First-principles data

isolated Cr adatom on H-covered Ru(0001) (1 ML H, fcc sites) / transition-state theory on rev-vdW-DF2 with r²SCAN+rVV10's prefactor (remark: the same calculation in r2SCAN+rVV10 missed its lab check on barriers) / single-path hopping rate in the most favourable direction at 25 °C: 1.2e+08 s⁻¹ / single-path hopping rate in the most favourable direction at 100 °C: 9.3e+08 s⁻¹ / single-path hopping rate in the most favourable direction at 250 °C: 9.4e+09 s⁻¹ / single-path hopping rate in the most favourable direction at 400 °C: 3.4e+10 s⁻¹
single Al adatom on Pt(111) with both in-plane lattice constants reduced by 1.5% / transition-state theory on RPBE with r²SCAN+rVV10's prefactor (remark: not checked against measurements) / single-path hopping rate in the most favourable direction at 25 °C: 1.1e+09 s⁻¹ / single-path hopping rate in the most favourable direction at 100 °C: 6e+09 s⁻¹ / single-path hopping rate in the most favourable direction at 250 °C: 4e+10 s⁻¹ / single-path hopping rate in the most favourable direction at 400 °C: 1.2e+11 s⁻¹
adsorbed Ir monomer on ML 1T-ZrS2 / transition-state theory on HSE06//r²SCAN+rVV10 (remark: the same calculation in r2SCAN+rVV10 missed its lab check on barriers; the prefactor is assumed, and may be tenfold off) / single-path hopping rate in the most favourable direction at 25 °C: 2900 s⁻¹ / single-path hopping rate in the most favourable direction at 100 °C: 270000 s⁻¹ / single-path hopping rate in the most favourable direction at 250 °C: 5.2e+07 s⁻¹ / single-path hopping rate in the most favourable direction at 400 °C: 1e+09 s⁻¹
isolated Fe adatom on the clean, W-terminated WC(0001) surface / transition-state theory on rev-vdW-DF2 with r²SCAN+rVV10's prefactor (remark: the same calculation in r2SCAN+rVV10 missed its lab check on barriers) / single-path hopping rate in the most favourable direction at 25 °C: 7.9e+06 s⁻¹ / single-path hopping rate in the most favourable direction at 100 °C: 1e+08 s⁻¹ / single-path hopping rate in the most favourable direction at 250 °C: 1.9e+09 s⁻¹ / single-path hopping rate in the most favourable direction at 400 °C: 9.6e+09 s⁻¹